| compound | case | method | remark | result |
|---|---|---|---|---|
| a-In–Ga–Zn–O with cation ratio In:Ga:Zn = 1:4:1 | O atom (neighbours Ga at 1.85 Å (which has 4 O), Zn at 2.01 Å (4 O), In at 2.13 Å (6 O), Zn at 2.28 Å (4 O)), pristine structure from quench run 1, 1 eV line broadening, absolute energy scale set by the measured peak of ZnO | r2SCAN with half a core hole | not checked against measurements; a learned potential made the glass | O K-edge XAS peak cross-section (1st of 4 peaks) 1.10 Mb; O K-edge XAS peak cross-section (peak 2 of 4) 1.22 Mb; O K-edge absorption cross section at the 3rd of 4 peaks 0.67 Mb; cross section at the 4th of 4 maxima in the O K-edge XANES 0.55 Mb |
| non-crystalline Ga2O3 | O atom (neighbours Ga at 1.84 Å (which has 5 O), Ga at 1.93 Å (5 O), Ga at 1.94 Å (5 O)), pristine structure from quench run 5, 1 eV line broadening, absolute energy scale set by the measured peak of ZnO | LAK with a full core hole on r2SCAN geometries | not checked against measurements; a learned potential made the glass | O K-edge XAS peak cross-section (1st of 4 peaks) 1.06 Mb; O K-edge XAS peak cross-section (peak 2 of 4) 0.62 Mb; O K-edge absorption cross section at the 3rd of 4 peaks 0.72 Mb; cross section at the 4th of 4 maxima in the O K-edge XANES 0.62 Mb |
| amorphous In-Zn-O with In:Zn = 2:1 | O atom (neighbours Zn at 1.91 Å (which has 5 O), Zn at 1.92 Å (4 O), In at 2.24 Å (4 O); 3.1 Å from the defect) at an O vacancy (charge 0; the missing O was bonded to 3 In; nearest metals In at 1.3 Å, In at 1.7 Å, In at 3.4 Å, Zn at 3.5 Å and In at 3.5 Å), broadened by 1 eV, energy scale aligned to the experimental peak of ZnO | LAK with a full core hole on r2SCAN geometries | not checked against measurements; a learned potential made the glass; the structure isn't a minimum in HSE06; it may ionize in a larger cell; includes a lasting rearrangement of the glass | O K-edge XAS peak cross-section (1st of 3 peaks) 0.72 Mb; O K-edge XAS peak cross-section (peak 2 of 3) 0.90 Mb; O K-edge absorption cross section at the 3rd of 3 peaks 0.61 Mb |
| amorphous Ga-Zn-O with Ga:Zn = 1:1 | O atom (neighbours Ga at 1.86 Å (which has 4 O), Ga at 1.89 Å (4 O), Zn at 1.96 Å (4 O); 3.16 Å from the defect) at an O vacancy (charge +2; the missing O was bonded to 2 Ga and 1 Zn; nearest metals Zn at 2.7 Å, Ga at 2.7 Å, Ga at 3.1 Å, Zn at 3.7 Å and Ga at 3.8 Å), broadened by 1 eV, energy scale aligned to the experimental peak of ZnO | LAK with a full core hole on r2SCAN geometries | not checked against measurements; a learned potential made the glass | O K-edge XAS peak cross-section (1st of 4 peaks) 1.08 Mb; O K-edge XAS peak cross-section (peak 2 of 4) 1.01 Mb; O K-edge absorption cross section at the 3rd of 4 peaks 0.46 Mb; cross section at the 4th of 4 maxima in the O K-edge XANES 0.41 Mb |